Nb₂SbO₇F [Cmmm]
functional: r²SCAN shifted to the HSE06 gap
index of refraction for a-polarized light (589 nm): 2.15
index of refraction for b-polarized light (589 nm): 2.09
c-axis refractive index at 589 nm: 2.50

Ni₄Rh₃Cu [I4/mmm]
functional: r2SCAN meta-GGA
atomic volume: 12 Å³/atom

Sr₂HfZrAs₄ [P2/m]
functional: r2SCAN meta-GGA
Zr quadrupolar coupling constant CQ (absolute value): 7.60 MHz
max. NQR freq. (Zr): 2.27 MHz

Sr₃In₉Sn₂ [Immm]
functional: r2SCAN meta-GGA
imaginary part of the interband dielectric function at 0.5 eV: 112
imaginary part of the interband dielectric function at 0.75 eV: 74
imaginary part of the interband dielectric function at 1 eV: 41
imaginary part of the interband dielectric function at 1.25 eV: 33
imaginary part of the interband dielectric function at 1.5 eV: 28
imaginary part of the interband dielectric function at 2 eV: 24

LiOsWO6 [P42nm]
functional: r2SCAN meta-GGA
me* (∥ ab): 1.5 m_e

Zr₃SnB [Cmcm]
functional: r2SCAN meta-GGA
bulk modulus K: 121 GPa

Hf₃Zr₃FeSn₂ [P6̄2m]
functional: r2SCAN meta-GGA
electronic density of states at the Fermi level N(EF): 0.76 per eV per atom

SbS24I3 [R3m]
functional: r²SCAN+rVV10 shifted to the HSE06 gap
refractive index n (λ → ∞): 2.32
electronic contribution to the dielectric constant: 5.36
optical constant n at 589 nm: 2.46
zero-frequency electronic birefringence Δn(0): 0.414
birefringence at 589 nm: 0.494
V-number: 12